{"compound": "S at the [1-10]-tilt Σ3 (111) symmetric grain boundary in bcc W", "system": "interstitial solute, areal density 2.87 nm⁻²", "method": "PBEsol + Landauer transport", "remark": "the same calculation in r2SCAN missed its lab check on pure metals' clean boundaries; the functionals differ widely on the added resistance; may not be converged", "impurity-induced excess boundary resistance (resistance × area) [fΩ m²]": -0.14, "resistance-area product [fΩ m²]": 1.27, "average electron reflection coefficient [%]": 54.1, "G/A (Landauer) [×10¹⁵ S/m²]": 0.4266}